| Formula | Symmetry | System | Functional | Remark | Result |
|---|---|---|---|---|---|
| LaO9Sb3 | No. 63 | - | HSE06 | - | electronic dielectric constant 3.73; refr. index 1.93; birefringence 0.052; reflectivity below the band gap 0.101; electronic polarisability 19.6 Å³ per formula unit |
| BaGd2PtO5 | P4/mbm | - | r²SCAN | - | closest Pt–O contact distance 2.01 Å; closest Gd–O contact distance 2.25 Å; closest Ba–O contact distance 2.95 Å |
| BaZnP2O7 | P-1 | at 600 K | r²SCAN | - | κL 1.0 W/m-K; lattice thermal conductivity without isotope scattering 1.0 W/m-K; κph with boundary scattering for 100 nm grains 0.98 W/m-K; phonon thermal diffusivity Dph 0.38 mm²/s; CV/V 2.75 MJ/(m³ K); anharmonic linewidth/frequency (heat-capacity-weighted, %) 6.5 |
| CCuNS | No. 186 | negative charge carriers (e⁻) | HSE06+SOC | - | Seebeck coefficient (1e+18 cm⁻³ doping, 900 K) -759 μV K⁻¹; Seebeck coefficient (1e+19 cm⁻³ doping, 900 K) -561 μV K⁻¹; Seebeck coefficient (1e+20 cm⁻³ doping, 900 K) -363 μV K⁻¹; Seebeck coefficient (1e+21 cm⁻³ doping, 900 K) -169 μV K⁻¹ |
| Ca4SnSe5 | C2/m | - | r2SCAN+rVV10 and r2SCAN | - | Fröhlich polaron coupling constant for holes 3.35; polaronic binding energy of a hole 85 meV; hole polaron effective mass 3.6 m_0; average LO phonon energy 24 meV |
| As2Be2Mg | No. 164 | negative charge carriers (e⁻) | r2SCAN+SOC | The undoped crystal's own electrons and holes change the coefficient by 10 μV/K or more up to 10¹⁸ per cm³ at 900 K, and the second set's often at heavier doping and lower temperature too. Those values hang on the gap, and on giving electrons and holes the same relaxation time. r2SCAN usually makes a gap too narrow. HSE06 gives these bands a gap of 0.84 eV | Seebeck coefficient (1e+18 cm⁻³ doping, 600 K) -494 μV K⁻¹; Seebeck coefficient (1e+19 cm⁻³ doping, 600 K) -299 μV K⁻¹; Seebeck coefficient (1e+20 cm⁻³ doping, 600 K) -124 μV K⁻¹ |
| C2Ti2V | No. 12 | - | r²SCAN | - | rms vibrational amplitude of titanium along a single axis at T = 0 K 0.037 Å; rms vibrational amplitude of vanadium along a single axis at T = 0 K 0.038 Å; rms vibrational amplitude of carbon along a single axis at T = 0 K 0.050 Å |
| F4LiO2Re | No. 113 | negative charge carriers (e⁻) | r2SCAN+SOC | The electrons are so heavy that they may hop rather than move in bands, which the calculation assumes | maximum power factor divided by relaxation time at room temperature 8.0 ×10¹⁰ W/(m K² s); maximum power factor divided by relaxation time at 600 K 9.1 ×10¹⁰ W/(m K² s); maximum power factor divided by relaxation time at 900 K 8.8 ×10¹⁰ W/(m K² s) |
| B12Zr | No. 225 | at 300 K | r²SCAN | metallic, and in good metals electrons carry most of the heat; the lattice part leaves out scattering by electrons, so may be too high | electronic thermal conductivity from the Wiedemann–Franz law at room temperature 36 W/m-K; κL 12 W/m-K; lattice thermal conductivity without isotope scattering 13 W/m-K; κph with boundary scattering for 100 nm grains 9.5 W/m-K; phonon thermal diffusivity Dph 4.5 mm²/s; CV/V 2.72 MJ/(m³ K); anharmonic linewidth/frequency (heat-capacity-weighted, %) 2.3 |
| Ba2GaS5Y | No. 2 | - | r2SCAN and r2SCAN+rVV10 | - | electronic dielectric constant 4.97; lattice contribution to the static dielectric constant 6.90; refr. index 2.23; birefringence 0.061; reflectivity below the band gap 0.145; electronic polarisability 31.9 Å³ per formula unit |
| Sr4P2Se | Fd-3m | - | r2SCAN+rVV10 | - | centroid of the Sr-projected phonon DOS 113 cm^-1; centroid of the P-projected phonon DOS 215 cm^-1; centroid of the Se-projected phonon DOS 104 cm^-1 |
| γ-N5P3 | No. 44 | - | r²SCAN | - | closest P–N contact distance 1.57 Å |